Simulation summary

rock salt ZrB
functional: DFT (r2SCAN)
volume per atom: 14.8 Å^3/atom

Ir<sub>5</sub>Fe in Cmmm, no. 65
functional: DFT (r2SCAN)
shear modulus μ: 192 GPa
E: 482 GPa

In<sub>5</sub>IrSr in P4/mmm, no. 123
functional: r²SCAN, from the optical spectrum
plasma frequency of the Drude term: 4.83 eV

CoBi<sub>6</sub>O<sub>12</sub> in P-1, no. 2
functional: hybrid DFT (HSE06)
computed band gap E<sub>g</sub>: 0.97 eV